Computed values

Task: estimate the r2SCAN+rVV10 result for a C atom (in C3H6O; bonded to O and 2 C, and to C of the surface) of reacted acetone (turned into C4H9O (with CH3 from the slab, on Si)) on TMS-silylated amorphous SiO2 with 2.1 O-SiMe3 and 2.1 OH per nm² (adsorbed at a surface density of 0.69 × 10¹⁴ per cm²) (remark: one small patch, and a learned potential made the glass; the surface is metastable, as it has a lower form; other products may be lower).
Answer: bond length C-O 1.44 Å, shortest bond length C-C 1.52 Å, longest bond length C-C 1.53 Å, bond length C-C (to the surface) 1.52 Å and height above the adsorbate-free surface's top heavy atom 0.6 Å

Q: What does PBE0-D3(BJ)//ωB97X-D3(BJ) give for the gas-phase dissociative ionization e⁻ + PtMe2(PMe3) → PtMe(PMe3) + CH3⁺ + 2 e⁻ (remark: not checked against measurements)?
A: The thermochemical threshold energy at 0 K is 12.41 eV.

Q: What does DFT-r2SCAN give for a Si vacancy with added H near the interface of pseudomorphic Si0.75Ge0.25 on Si(001) (3.4 Å deep in Si, measured from interface 1) (remark: one site in one model; shallow levels aren't counted)?
A: The stable charge with the Fermi level at the VBM of Si0.75Ge0.25 is 0.00 e and the stable charge with the Fermi level at the CBM of Si0.75Ge0.25 is -1 e.

Q: What does rev-vdW-DF2 give for atomic Cl on mixed-terminated (Al/Ni) NiAl(110) precovered with 12.8 Al/nm² (lateral cell area: 0.94 nm²) (remark: the surface itself rearranges)?
A: The shortest bond from adsorbate Cl to surface Al is 2.13 Å.

Q: What does HSE06//r2SCAN+rVV10 give for initially bare Si0.5Ge0.5(100), with buckled dimers (p(2×2)), after adsorbing 4.9 Cl per nm² (1.23 nm² cell) (remark: one random arrangement of the alloy; r2SCAN+rVV10 missed its lab check on level shifts)?
A: The shift of the vacuum level from the unmodified surface (against the potential deep in the slab) is 0.94 eV.

Task: estimate the DFT-HSE06 result for a nearest-neighbor C_B–Mg_B pair in zinc-blende BN (q = +1, S = 1/2, approximate Cs symmetry).
Answer: net spin on all the B atoms -0.01 electrons, net spin on all the C atoms 0.00 electrons, net spin on all the Mg atoms 0.03 electrons and net spin on all the N atoms 0.99 electrons

Task: estimate the r2SCAN+rVV10 on r2SCAN geometries result for cleavage through a sheet of Os on Ir sites in the (111) plane of Ir [Fm-3m] (3.91 Os per nm² or 1 per 4 primitive cells of the plane, neutral cell, cut between atomic planes 2.22 Å apart) (remark: not checked against measurements).
Answer: relaxed work of separation (both faces together) 6.06 J/m²

Task: estimate the HSE06 on r2SCAN geometries result for an In atom (bonded to 6 O; 3.89 Å from the defect) at an O vacancy with one H 3.2 Å away (charge -1; as H on metal; the missing O was bonded to 2 In, 1 Ga and 1 Zn; the metals nearest to the vacant site are Ga at 1.5 Å, In at 1.9 Å, In at 2.1 Å, Ga at 3.7 Å and In at 3.8 Å) in amorphous InGaZnO_x (In/Ga/Zn molar ratio 4/1/1) (remark: such values missed their lab check, which had only other elements; a learned potential made the glass; it may ionize in a larger cell; metals trap two of the electrons, and in HSE06 such forms are almost never as stable as charge +1; includes a lasting rearrangement of the glass).
Answer: quadrupole coupling C_Q of ¹¹⁵In 205 MHz